Relaxed structures from a DFT study of the gas-phase protolysis Ru(acac)2(CO)2 + CH3CH(CH3)OH → Ru(CH3CH(CH3)O)(acac)(CO)2 + Hacac; Hacac: acetylacetone (enol), acac: acetylacetonate

They can include metastable forms and fragments. Learned potentials proposed many of the starting structures.

A free molecule (10 C, 14 H, 5 O and 1 Ru atoms, singlet), relaxed in ωB97X-D3(BJ):
30
pbc="F F F"
Ru -0.357 -0.626 -0.101
C -1.742 0.698 -3.091
H -2.23 0.614 -4.076
H -1.521 1.759 -2.895
H -2.457 0.348 -2.329
C -0.45 -0.117 -3.046
H -0.706 -1.187 -3.201
C 0.52 0.302 -4.147
H 1.449 -0.285 -4.08
H 0.079 0.148 -5.145
H 0.779 1.367 -4.035
O 0.206 0.055 -1.81
C 2.099 2.226 2.051
H 2.384 2.343 3.104
H 3.004 2.173 1.427
H 1.53 3.109 1.721
C 1.268 0.99 1.807
O 0.918 0.821 0.595
C 0.973 0.133 2.882
H 1.35 0.418 3.864
C 0.334 -1.115 2.779
C 0.244 -2.005 3.996
H -0.813 -2.246 4.188
H 0.684 -1.542 4.889
H 0.761 -2.953 3.783
O -0.183 -1.609 1.726
C -1.856 0.249 0.398
O -2.794 0.846 0.678
C -1.411 -2.027 -0.777
O -2.062 -2.886 -1.153

The reactants' complex (15 C, 22 H, 7 O and 1 Ru atoms, singlet), relaxed in ωB97X-D3(BJ):
45
pbc="F F F"
Ru 0.122 0.038 -2.184
C 1.527 2.651 1.001
H 1.568 3.743 1.1
H 2.545 2.235 1.037
H 0.968 2.222 1.848
C 0.863 2.215 -0.282
O 0.871 0.953 -0.486
C 0.287 3.18 -1.12
H 0.358 4.217 -0.793
C -0.442 2.939 -2.303
C -1.11 4.101 -2.999
H -0.809 4.111 -4.058
H -0.868 5.066 -2.535
H -2.2 3.948 -2.969
O -0.619 1.82 -2.873
C 0.775 -3.774 -0.26
H 0.115 -4.457 0.289
H 1.168 -4.278 -1.156
H 1.637 -3.513 0.373
C 0.075 -2.5 -0.673
O 0.802 -1.711 -1.362
C -1.245 -2.279 -0.256
H -1.706 -3.059 0.35
C -1.978 -1.082 -0.41
C -3.268 -0.918 0.351
H -3.031 -0.367 1.276
H -3.978 -0.318 -0.236
H -3.716 -1.883 0.623
O -1.628 -0.08 -1.104
C 1.75 0.271 -3.094
O 2.745 0.416 -3.634
C -0.634 -0.865 -3.646
O -1.106 -1.413 -4.528
C 1.981 -1.041 2.309
H 2.42 -0.129 2.746
H 2.518 -1.913 2.714
H 2.142 -1.009 1.219
C 0.492 -1.122 2.634
H 0.091 -2.064 2.209
C 0.216 -1.112 4.13
H -0.867 -1.149 4.32
H 0.614 -0.19 4.584
H 0.688 -1.977 4.622
O -0.221 -0.024 2.068
H 0.088 0.102 1.157
